Computed values

compound & symmetry & theory & result \\
\hline
thallium rhodium fluoride (Tl₂RhF₈) & No. 12 & DFT (r2SCAN) & ε2 at 3 eV excluding the intraband (Drude) term 0.59; ε2 at 5 eV excluding the intraband (Drude) term 1.6 \\
rubidium strontium zinc sulfide (Rb₂SrZn₂S₄) & No. 12 & r²SCAN+rVV10 shifted to the HSE06 gap & static index of refraction (electronic only) 2.05; ε∞ 4.21; index of refraction at 589 nm 2.12; optical birefringence (λ → ∞) 0.050; optical anisotropy Δn (589 nm) 0.055; constringence 19 \\
Ca₃Au₃In intermetallic & No. 12 & DFT (r2SCAN) & electronic density of states at the Fermi level N(EF) 0.50 per eV per atom \\
YTi3Bi4 & Fmmm & DFT (r2SCAN) & bulk modulus B0 77 GPa \\
tantalum cobalt silicide (Ta₂CoSi₂) & No. 12 & DFT (r2SCAN) & electronic density of states at the Fermi level N(EF) 0.28 per eV per atom \\
CsMnPaSe3 & Cmcm & hybrid DFT (HSE06) & calculated band gap in one spin channel 2.89 eV \\
BaCuO₂(O₂) & No. 2 & DFT (r2SCAN) & conduction-band density-of-states effective mass 5.9 m0; conduction-band effective DOS at 300 K 3.6e+20 per cm³; energy of the next same-spin conduction band above the lowest conduction band 0.39 eV; hole mass 3.6 m0; density-of-states mass md* for holes 5.7 m0; effective density of states in the valence band at 300 K 3.4e+20 per cm³ \\
lanthanum iron palladium arsenide (La₂FePd₃As₄) & No. 115 & DFT (r2SCAN) & volume per atom 19.5 A^3/atom \\
VNi₁₄Sn intermetallic & No. 123 & DFT (r2SCAN) & magnetic polarization J 0.40 T; spin polarization of the density of states at the Fermi level -74 % \\
yttrium manganese gallium germanide (YMn₆GaGe₅) & No. 187 & DFT (r2SCAN) & minimum Ge–Ge interatomic distance 2.51 angstrom; minimum manganese–gallium bond distance d_min 2.56 angstrom; minimum manganese–germanium bond distance d_min 2.56 angstrom; minimum yttrium–germanium bond distance d_min 2.86 angstrom \\
SrLaIn6 & P4/mmm & DFT (r2SCAN) & In 5p orbital occupancy per atom 1.9; centre of gravity of the occupied In 5p states with respect to the Fermi energy -2.39 eV \\
NaICl₄ & No. 15 & r²SCAN+rVV10 shifted to the HSE06 gap & photon energy at which the direct absorption coefficient reaches 1 μm⁻¹ 3.53 eV; calculated absorption threshold measured from the band-gap energy 0.15 eV; photon energy at which the direct absorption coefficient reaches 10 μm⁻¹ 4.29 eV; direct absorption coefficient at 589 nm 0.00 per μm; ideal solar cell efficiency for a 0.5 μm thick absorber with direct absorption only 1.2 % \\
Ca₅P₃F & No. 193 & r²SCAN shifted to the HSE06 gap & calculated absorption threshold measured from the band-gap energy 0.19 eV; photon energy at which the direct absorption coefficient reaches 10 μm⁻¹ 2.69 eV; direct absorption coefficient at 589 nm 3.5 per μm; ideal solar cell efficiency for a 0.5 μm thick absorber with direct absorption only 26.6 % \\
actinium palladium arsenide (AcPdAs) & No. 194 & DFT (r2SCAN) & minimum palladium–arsenic bond distance d_min 2.59 angstrom; minimum actinium–arsenic bond distance d_min 3.32 angstrom \\
LaPrO₂Te & No. 107 & DFT (r2SCAN) & volume per atom 22.2 A^3/atom \\
Cs₄HgP₂S₈ & No. 2 & r²SCAN+rVV10 & E_form -0.99 eV per atom \\